Simulation summary

PBE gives Sr3In in Fm-3m a density of states within about 0.2 eV of the Fermi level of 0.764 states/eV per atom and a mean Fermi velocity of 3.750 10⁵ m/s.
optB88-vdW gives ZrSSe in P6̄m2 (in the MoSSe lattice) a density of states within about 0.2 eV of the Fermi level of 0.490 states/eV per atom.
PBEsol gives Ga₂Au in Fm3̄m a density of states within about 0.2 eV of the Fermi level of 0.304 states/eV per atom, a mean Fermi velocity of 11.29 10⁵ m/s, a shear modulus (Hill average) of 18.92 GPa, a Young's modulus (Hill average) of 52.94 GPa, an elastic constant C11 of 102.5 GPa and an elastic constant C12 of 79.54 GPa.
PBE+D3(BJ) gives NiO₂ in Cmcm (in the CuO₂ lattice) a density of states within about 0.2 eV of the Fermi level of 0.630 states/eV per atom.
rSCAN gives BiPbMg₂Br₃ in P4/mmm a density of states within about 0.2 eV of the Fermi level of 0.113 states/eV per atom.
r2SCAN gives a 2D form of SnTaS₃Se (biaxially strained in plane by +2%) a density of states within about 0.2 eV of the Fermi level of 0.336 states/eV per atom, an energy relative to the unstrained cell of 6.723 meV/atom and a mean in-plane stress, positive in tension of 1.468 N/m.
LDA predicts that Hg₂PCl in P3m1 (in the Cd₂PCl lattice) has a density of states within about 0.2 eV of the Fermi level of 0.146 states/eV per atom.
r2SCAN gives WTa in P3m1 a density of states within about 0.2 eV of the Fermi level of 0.822 states/eV per atom.